When ordered InP₀.₂As₀.₄Sb₀.₄ (space group Imm2) is calculated with PET-OMat-S (machine-learned potential) (remark: without LO-TO splitting), the top optical phonon is 287 cm-1. When Se₂V (space group R3̄m) is calculated with r2SCAN+D3(BJ) (remark: without LO-TO splitting), the top optical phonon is 321 cm-1. When F₃HLi₄ (space group Pm3̄m) is calculated with DFT (r2SCAN) (remark: without LO-TO splitting), the top optical phonon is 982 cm-1. We ran r2SCAN+D3(BJ) on BiAsSe3 (space group R3m) (at 3 GPa) (remark: without LO-TO splitting) and found that its top optical phonon is 228 cm-1. We ran hybrid DFT (HSE06) on GaHf₄Si (space group I422) (remark: without LO-TO splitting) and found that its top optical phonon is 306 cm-1. When Cu₂InNiSn₈ (space group I4/mmm) is calculated with DFT (PBEsol) (remark: without LO-TO splitting), the top optical phonon is 160 cm-1. When AgGeNO (space group Pmmn) is calculated with DFT (r2SCAN) (remark: without LO-TO splitting), the top optical phonon is 850 cm-1. We ran DFT (r2SCAN) on MgRbSb (space group P4/nmm) (remark: without LO-TO splitting) and found that its top optical phonon is 261 cm-1.